Calculated properties

| crystal | space group | theory | result | measured |
|---|---|---|---|---|
| kotoite-type Mn3(BO3)2 | - | r²SCAN+U | crystal density 4.06 g/cm³; signed distance to the hull of all other phases (positive above) -13 meV/atom | density 4.09 g/cm³ (jimboite, calculated from X-ray cell) |
| CsAgF4 | C2/m | r2SCAN | crystal density 4.76 g/cm³; signed distance to the hull of all other phases (positive above) 21 meV/atom; atomisation energy per atom 3.09 eV per atom | - |
| Cs2CuF6 | I4/mmm | r2SCAN | crystal density 4.14 g/cm³; atomisation energy per atom 3.39 eV per atom | - |
| NaScCoH5 | P4/nmm | r2SCAN | crystal density 2.93 g/cm³; atomisation energy per atom 3.13 eV per atom | - |
| Tl2YAuTe3 | P-1 | r²SCAN+rVV10 | crystal density 8.14 g/cm³; atomisation energy per atom 3.67 eV per atom | - |
| SrLu2ThO6 | P-3m1 | r2SCAN | crystal density 8.90 g/cm³; signed distance to the hull of all other phases (positive above) 128 meV/atom; atomisation energy per atom 7.02 eV per atom | - |
| calcite-type CrBO3 | - | r²SCAN+U | crystal density 4.24 g/cm³; signed distance to the hull of all other phases (positive above) -46 meV/atom | - |
| As2TeSe2 | C2 | r2SCAN | crystal density 4.73 g/cm³; signed distance to the hull of all other phases (positive above) 7 meV/atom; atomisation energy per atom 2.70 eV per atom | - |
| BeAlB2 | R3m | r2SCAN | crystal density 2.42 g/cm³; atomisation energy per atom 4.88 eV per atom; total density of states (TDOS) at EF 0.156 per eV per atom | - |
| AgF2 | Immm | r²SCAN+rVV10 | crystal density 5.93 g/cm³; signed distance to the hull of all other phases (positive above) 49 meV/atom; atomisation energy per atom 2.94 eV per atom | AgF2 (orthorhombic, Pbca): density 5.942 g/cm³ |
| BaNiO3-type BaTiSe3 | - | r²SCAN+rVV10 | crystal density 5.46 g/cm³; signed distance to the hull of all other phases (positive above) 5 meV/atom; atomisation energy per atom 4.82 eV per atom; total density of states (TDOS) at EF 0.22 per eV per atom | - |
| Mn3Si | I4/mmm | r2SCAN | crystal density 6.66 g/cm³; signed distance to the hull of all other phases (positive above) -31 meV/atom; atomisation energy per atom 3.87 eV per atom; total density of states (TDOS) at EF 0.40 per eV per atom | Mn3Si (β): density 6.6 g/cm³ (high-temperature form) |
| ScHSe | P-6m2 | r2SCAN | crystal density 4.98 g/cm³; signed distance to the hull of all other phases (positive above) -52 meV/atom; atomisation energy per atom 4.38 eV per atom | - |
| Ti2CuN | P63/mmc | r²SCAN+rVV10 | crystal density 5.86 g/cm³; signed distance to the hull of all other phases (positive above) 113 meV/atom; atomisation energy per atom 5.71 eV per atom; total density of states (TDOS) at EF 0.42 per eV per atom | - |
| Ti2NbAl | Fm-3m | r2SCAN | crystal density 5.35 g/cm³; signed distance to the hull of all other phases (positive above) 55 meV/atom; atomisation energy per atom 5.08 eV per atom; total density of states (TDOS) at EF 0.83 per eV per atom | - |
| La2CoAlO6 | P21/c | r²SCAN+U | crystal density 6.97 g/cm³ | - |